Ga₃Al₃PAs₅ [Pm, monoclinic], neutral missing Al atom (site 1 of 3), 24-atom cell, chemical potentials of the pure elements | DFT (r2SCAN) (remark: doubtful) | defect formation enthalpy ΔHf 4.12 eV
intermetallic MnPd₈ [I4/mmm, tetragonal], neutral Mn-on-Pd antisite (next to 2 Mn and 10 Pd), Mn-rich case, periodic cell with 27 atoms | DFT (PBEsol) | defect formation enthalpy ΔHf -0.59 eV
HfZrCGe [P6̄m2, hexagonal], neutral missing Zr atom, 32-atom cell, chemical potentials of the pure elements | DFT (PBEsol) (remark: doubtful) | defect formation enthalpy ΔHf 4.93 eV
LiH₃Se₂O₆ [Pc, monoclinic], neutral missing O atom (site 3 of 6), 48-atom cell, chemical potentials of the pure elements | hybrid DFT (HSE06) | defect formation enthalpy ΔHf 2.07 eV
barium zinc chromium oxide (BaZnCr₂O₈) [R3̄, rhombohedral], neutral Zn-on-Cr antisite, 36-atom cell, chemical potentials of the pure elements | DFT (PBEsol) | defect formation enthalpy ΔHf 9.90 eV
ordered Li₂S₀.₅Se₀.₅ [P4/mmm, tetragonal], neutral missing S atom, 48-atom cell, chemical potentials of the pure elements | DFT (PBEsol) | defect formation enthalpy ΔHf 4.65 eV
rubidium potassium copper phosphide (Rb₃KCu₂P₂) [Pm, monoclinic], neutral missing P atom (8-fold site), 32-atom cell, chemical potentials of the pure elements | N12 (remark: doubtful: it includes the strain energy of another functional's geometry) | defect formation enthalpy ΔHf 3.36 eV
HfPd9Bi2 [P4/mmm], neutral Hf interstitial, 24-atom cell, from the pure elements | BLYP (remark: doubtful: it includes the strain energy of another functional's geometry) | defect formation enthalpy ΔHf 7.86 eV
Pt6Ga8Si [R-3], neutral Ga vacancy (6-fold site), 30-atom cell, from the pure elements | N12 (remark: doubtful: it includes the strain energy of another functional's geometry) | defect formation enthalpy ΔHf 1.18 eV
SrLa3Au4 [P4/mmm], neutral Sr-on-La antisite (site 3 of 3), 32-atom cell, from the pure elements | PET-OMat-S (machine-learned potential) | defect formation enthalpy ΔHf 0.11 eV
intermetallic Sr₂Ag₄ZnSn₃ [P4̄m2, tetragonal], neutral missing Ag atom (site 3 of 3), 30-atom cell, chemical potentials of the pure elements | DFT (PBEsol) | defect formation enthalpy ΔHf 0.43 eV
lanthanum ruthenium platinum arsenide (La₂RuPt₃As₄) [P4̄m2, tetragonal], neutral missing Pt atom (5-fold site), 30-atom cell, chemical potentials of the pure elements | MACE-MPA-0 (machine-learned potential) | defect formation enthalpy ΔHf 1.26 eV
scandium titanium nitride (ScTi₅N₆) [C2/m, monoclinic], neutral missing N atom (site 1 of 2), 36-atom cell, chemical potentials of the pure elements | optPBE-vdW (remark: doubtful: it includes the strain energy of another functional's geometry) | defect formation enthalpy ΔHf 3.02 eV
HfTaNbC3 [P3m1], neutral Ta vacancy (site 1 of 2), 48-atom cell, from the pure elements | DFT (PBEsol) | defect formation enthalpy ΔHf 5.70 eV
cadmium zinc sulfide (Cd₃Zn₄S₇) [Cm, monoclinic], neutral missing S atom (site 4 of 7), 28-atom cell, chemical potentials of the pure elements | MS1 (remark: doubtful: it includes the strain energy of another functional's geometry) | defect formation enthalpy ΔHf 2.33 eV
vanadium aluminum carbide (V₅Al₂C₃) [R3̄m, rhombohedral], neutral C self-interstitial, 40-atom cell, chemical potentials of the pure elements | DFT (PBEsol) | defect formation enthalpy ΔHf 2.04 eV
intermetallic MgTiPdIn [P4mm, tetragonal], neutral missing In atom, 32-atom cell, chemical potentials of the pure elements | hybrid DFT (HSE06) (remark: doubtful: it includes the strain energy of another functional's geometry) | defect formation enthalpy ΔHf 1.69 eV
Ga₃Al₃As₄Sb₂ [P3m1, trigonal], neutral As-on-Sb antisite (next to 3 Al and 1 Ga), 48-atom cell, chemical potentials of the pure elements | hybrid DFT (HSE06) (remark: doubtful: it includes the strain energy of another functional's geometry) | defect formation enthalpy ΔHf -0.86 eV
Si₄CGe₃ [C2, monoclinic], neutral Cu interstitial, 64-atom cell, chemical potentials of the pure elements | DFT (r2SCAN) (remark: doubtful) | defect formation enthalpy ΔHf 1.77 eV
calcium platinum copper germanide (Ca₂Pt₄CuGe₃) [P4̄m2, tetragonal], neutral missing Ca atom, 30-atom cell, chemical potentials of the pure elements | DFT (r2SCAN) | defect formation enthalpy ΔHf 3.56 eV
Ti3V2C5 [C2/m], neutral C vacancy (site 2 of 3), 30-atom cell, from the pure elements | rev-vdW-DF2 (remark: doubtful: it includes the strain energy of another functional's geometry) | defect formation enthalpy ΔHf 0.27 eV
intermetallic AgCu₂Zn₃ [P4/mmm, tetragonal], neutral Ag-on-Zn antisite (14-fold site), 24-atom cell, chemical potentials of the pure elements | DFT-LDA (remark: doubtful: it includes the strain energy of another functional's geometry) | defect formation enthalpy ΔHf 0.31 eV
scandium indium hafnium nitride (Sc₂InHf₂N₅) [C2/m, monoclinic], neutral missing N atom (next to 3 Hf and 3 Sc), 30-atom cell, chemical potentials of the pure elements | DFT (PBEsol) | defect formation enthalpy ΔHf 4.26 eV
ZrTiTa2N4 [Pmm2], neutral N vacancy (next to 3 Ta, 1 Ti and 2 Zr), 32-atom cell, from the pure elements | DFT (r2SCAN) | defect formation enthalpy ΔHf 3.10 eV